DFT results

crystal; space group; system; functional; result
R-Nb2O5; -; -1% uniaxial strain along [001]; PET-OMat-S (machine-learned potential); frequency of the lowest Γ-point optical mode (negative values denote imaginary frequencies) 115.2 cm^-1
rhombohedral BiGaF6; R-3; -; r2SCAN; "frequency of the lowest Γ-point optical mode (negative values denote imaginary frequencies) 107.8 cm^-1; direction-averaged optical dielectric constant 2.558; mean long-wavelength refractive index 1.599; double refraction (ne − no) 0.019"
orthorhombic Nb2ZnGa5; Cmmm; -; PET-MAD-S 1.6 (machine-learned potential); frequency of the lowest Γ-point optical mode (negative values denote imaginary frequencies) 75.01 cm^-1
monoclinic InGa2AlSb2As2; Cm; -2% uniaxial strain along [001]; r2SCAN; frequency of the lowest Γ-point optical mode (negative values denote imaginary frequencies) 48.62 cm^-1
trigonal Be3Hg2ZnTe6; P3m1; -; PBEsol; frequency of the lowest Γ-point optical mode (negative values denote imaginary frequencies) 13.97 cm^-1
cubic Ca3AuN; Pm-3m; +2.4% uniaxial strain along [001], other dimensions held; optB88-vdW; frequency of the lowest Γ-point optical mode (negative values denote imaginary frequencies) 61.90 cm^-1
rhombohedral Ga4AlN3Sb2; R3m; -; PET-MAD-S 1.6 (machine-learned potential); frequency of the lowest Γ-point optical mode (negative values denote imaginary frequencies) -38.84 cm^-1
trigonal Ce2O2Se; P-3m1; on the lattice of Ce2O2S; PBEsol; frequency of the lowest Γ-point optical mode (negative values denote imaginary frequencies) 118.3 cm^-1